formula	symmetry	system	theory	remark	result
monoclinic La3GaO (lanthanum gallium oxide)	C2/m, monoclinic	-	SOGGA	-	density of electronic states g(E) within roughly 0.2 eV on either side of the Fermi level 0.918 states/eV per atom
(11-20) rhombohedral intermetallic CaAu2Al surface	R-3m, rhombohedral	thickness t = 8.9 Å	r2SCAN+D3(BJ)-ATM	doubtful	density of electronic states g(E) within roughly 0.2 eV on either side of the Fermi level 0.583 states/eV per atom
tetragonal HfCoSi (hafnium cobalt silicide)	P4/nmm, tetragonal	(1 0 0) surface, thickness t = 7.4 Å	PBEsol+DMFT	-	largest paramagnetic-state d-shell local moment at long times 0.173 μ_B; maximum equal-time d-shell moment 1.392 μ_B; mass enhancement m*/m 1.164
Zr2NiPdBi2	Pmm2	-	vdW-DF2	doubtful: it includes the strain energy of another functional's geometry	mixing energy relative to ZrNiBi and ZrPdBi in the Pmma structure 16.32 meV per atom
rhombohedral Cr2Ti5C2N5	R3m, rhombohedral	-	MS-PBEl	doubtful: it includes the strain energy of another functional's geometry	enthalpy of formation -1.12 eV/atom
(10-10) hexagonal intermetallic AuBi surface	P6_3/mmc, hexagonal	thickness t = 4.0 Å	HSE06	doubtful	WF 3.59 eV
tetragonal Pd3NiS4 (palladium nickel sulfide)	P4_2/m, tetragonal	neutral V_Pd (site 1 of 2), 32 atoms per supercell, pure elements as reference	optPBE-vdW	doubtful: it includes the strain energy of another functional's geometry	formation energy 2.05 eV
(1 1 0) tetragonal intermetallic ScAg2Zn surface	P4mm, tetragonal	thickness t = 9.4 Å	r2SCAN+D3(BJ)	-	calculated band gap 0.00 eV
CeN	Fm-3m	P substituting for N, 25% P	MS0	doubtful	cell spin magnetic moment 2.983 μ_B
Ni3Cu4	R3m	-	rev-vdW-DF2	-	density of electronic states g(E) within roughly 0.4 eV on either side of the Fermi level 0.944 states/eV per atom; spin polarization ratio near the Fermi energy -20.78 %; largest single-site spin moment (m_max) 0.425 μ_B
YScN2	Cmmm	C substituting for N (site 4 of 4), 1 in 24	HSE06	doubtful: the k-mesh, or the interpolation on it, may be too coarse	calculated width of the largest electronic gap close to E_F 0.682 eV
rhombohedral WTeO6	R-3, rhombohedral	-	HSE06	-	median photon energy hν for optical transitions 6.866 eV